Calculated properties

crystal, system, functional, remark, Arrhenius activation energy of molecular desorption at 250 °C [eV], log10(k_des/s⁻¹) for molecular desorption at 150 °C, log10(k_des/s⁻¹) for molecular desorption at 250 °C, log10(k_des/s⁻¹) for molecular desorption at 350 °C, log10(k_des/s⁻¹) for molecular desorption at 450 °C
amorphous HfO₂ surface bearing 6.7 OH groups per nm², "H2O adsorbed on a full inhibitor layer of ethanethiol (bound by EtSH + OH* → C2H5S* + H2O; 3.3 per nm²), 1.19 nm² supercell", transition-state theory on rev-vdW-DF2//r2SCAN+rVV10, r2SCAN+rVV10 missed its lab check on layers' densities and losses; one patch of a glass that a learned potential made; the reference surface relaxed to a lower form, 0.45, 10.6, 11.6, 12.3, 12.8